First-principles data

formula; theory; remark; result
P213 RhSi(100) on Pnma Sr3SiO(010); r2SCAN+rVV10; this method failed a lab check: work of separation; work of separation 1.51 J/m²
InGaAs₂(100) [zincblende (110)] with a V₃Sb(110) overlayer; r2SCAN+rVV10; this method failed a lab check: work of separation; work of separation 3.63 J/m²
MgAg(100) with a ThSe(100) overlayer; r2SCAN+rVV10; -; "work of separation 1.27 J/m²; shortest distance across 2.74 Å; contact potential -1.54 eV"
film of Pd(111) on AlN(101̄0); r2SCAN+rVV10; this method failed its lab check; "work of separation 2.64 J/m²; work of adhesion (at most twice the metal's surface energy) 2.64 J/m²; contact angle 67 degrees"
film of Ir(111) on B-terminated ReB₂(0001); r2SCAN+rVV10; -; "work of separation 4.12 J/m²; work of adhesion (at most twice the metal's surface energy) 4.12 J/m²; contact angle 65 degrees; spacing 1.36 Å"
C2/m Sc2Si2O7(110) on Pnma MoO3(100); r2SCAN+rVV10; -; "work of separation 0.32 J/m²; shortest distance across 2.41 Å; interface dipole 0.56 eV"
ZrSe₃(001) with a Ni₂Si(101) overlayer; r2SCAN+rVV10; this method failed a lab check: work of separation; work of separation 1.18 J/m²
Ca₄Bi₂O(001) with a TiH₂(101) overlayer; r2SCAN+rVV10; this method failed a lab check: work of separation; work of separation 0.77 J/m²
I-42d CuAlS2(110) on F-43m CuCl(110); r2SCAN+rVV10; -; "work of separation 0.93 J/m²; shortest distance across 2.17 Å; interface dipole 0.44 eV"
MnTe(0001) with a TiSi₂(001) [Fddd] overlayer; r2SCAN+rVV10; this method failed a lab check: work of separation; work of separation 1.07 J/m²
AgBr(110) with a SnO₂(100) overlayer; r2SCAN+rVV10; -; "work of separation 0.83 J/m²; shortest distance across 2.27 Å; interface dipole 0.63 eV"
CuBSe₂(110) with a NiAl(110) overlayer; r2SCAN+rVV10; this method failed a lab check: work of separation; work of separation 1.14 J/m²